PBEsol gives AlPt5Hf (P4/mmm, no. 123) an electronic density of states near the Fermi level (within about 0.4 eV) of 0.358 states/eV per atom.
vdW-DF-cx gives Pd4SiP (Fddd, no. 70) an electronic density of states near the Fermi level (within about 0.4 eV) of 0.552 states/eV per atom.
WC predicts that a neutral Ti interstitial (Ti_i) in Ti4HfN4 (I4/m, no. 87) (36-atom cell) has an electronic density of states near the Fermi level (within about 0.4 eV) of 0.487 states/eV per atom.
r²SCAN+SOC gives Hf replacing U (Hf_U) in USi3 (Pm-3m, no. 221) (12.5% Hf) an electronic density of states near the Fermi level (within about 0.4 eV) of 0.710 states/eV per atom.
r²SCAN predicts that Y2Ge3 (C2/m) has an electronic density of states near the Fermi level (within about 0.4 eV) of 0.343 states/eV per atom.
r²SCAN+rVV10 predicts that D03 AlCu3 has an electronic density of states near the Fermi level (within about 0.4 eV) of 0.262 states/eV per atom.
r²SCAN+D3(BJ)-ATM+SOC predicts that Ga3IrY2 (P6_3/mmc, no. 194) has an electronic density of states near the Fermi level (within about 0.4 eV) of 0.420 states/eV per atom.
r²SCAN predicts that PdCa6Sb2 (P-62m, no. 189) has an electronic density of states near the Fermi level (within about 0.4 eV) of 0.551 states/eV per atom.
SG4 gives a neutral As-on-Pt antisite (As_Pt) (next to 1 As) in Pt8Ba2As (Cm, no. 8) (33-atom cell) an electronic density of states near the Fermi level (within about 0.4 eV) of 0.560 states/eV per atom.
HSE12 predicts that neutral C at an interstitial site (C_i) in Pb2Ag5O6 (P-31m, no. 162) (26-atom cell) has an electronic density of states near the Fermi level (within about 0.4 eV) of 0.069 states/eV per atom.
r²SCAN gives Sb replacing Bi (Sb_Bi) (site 2 of 2) in Bi2FeMgO6 (R3, no. 146) (1 in 8) an electronic density of states near the Fermi level (within about 0.4 eV) of 0.095 states/eV per atom, a DOS spin polarization near E_F of 94.64 %, a total spin magnetic moment of the cell of 18 Bohr magnetons and a largest local spin magnetic moment μ_spin of 3.962 Bohr magnetons.
PBEsol predicts that a neutral Te vacancy in Hf3Te (P1) (32-atom cell) has an electronic density of states near the Fermi level (within about 0.4 eV) of 0.755 states/eV per atom.